DFT results

## strontium gallium bismuth oxide Sr2GaBiO6 [#225], at the lattice parameters of Sr2GaTaO6
GGA-PBEsol results
remark: doubtful
polycrystalline longitudinal sound velocity: 6.501 km s⁻¹
polycrystalline shear wave velocity: 3.634 km s⁻¹
θD^el: 522.3 K

## CsCl-type RuAl, at the lattice parameters of RuSi
PET-OMat-S (machine-learned potential) results
polycrystalline longitudinal sound velocity: 7.106 km s⁻¹
polycrystalline shear wave velocity: 3.792 km s⁻¹
θD^el: 541.2 K

## intermetallic MgGdIr4 [#216]
PET-OMat-S (machine-learned potential) results
polycrystalline longitudinal sound velocity: 4.123 km s⁻¹
polycrystalline shear wave velocity: 1.739 km s⁻¹
θD^el: 225.3 K

## intermetallic LuIn3 [#221], at the lattice parameters of LaIn3
GGA-PBEsol results
polycrystalline longitudinal sound velocity: 2.588 km s⁻¹
polycrystalline shear wave velocity: 1.379 km s⁻¹
θD^el: 154.7 K
experiment: unstrained LuIn3 (AuCu3 type, Pm-3m): Debye temperature = 151 K (single crystal, Bloch-Grüneisen fit to resistivity)

## ZrPtGe [F-43m]
PET-MAD-S 1.6 (machine-learned potential) results
polycrystalline longitudinal sound velocity: 4.586 km s⁻¹
polycrystalline shear wave velocity: 2.281 km s⁻¹
θD^el: 282.6 K

## B1 ZrC
MACE-MPA-0 (machine-learned potential) results
polycrystalline longitudinal sound velocity: 9.022 km s⁻¹
polycrystalline shear wave velocity: 5.383 km s⁻¹
θD^el: 750.2 K
experiment: longitudinal speed of sound = 8.24 km/s (298 K), Debye temperature = 649 K (calorimetric, per gram-atom basis, average or preferred value, low-temperature heat capacity)

## WNb [Pm-3m]
PET-OMat-S (machine-learned potential) results
polycrystalline longitudinal sound velocity: 4.738 km s⁻¹
polycrystalline shear wave velocity: 2.044 km s⁻¹
θD^el: 266.7 K

## antiperovskite Rb3AuO [Pm-3m]
SevenNet-0 (machine-learned potential) results
polycrystalline longitudinal sound velocity: 2.745 km s⁻¹
polycrystalline shear wave velocity: 1.520 km s⁻¹
θD^el: 153.8 K